Computed values

Q: What does DFT-r2SCAN give for monoclinic Bi1 S2 Sc1 (No. 15)?
A: The ΔH_f is -1.45 eV/atom.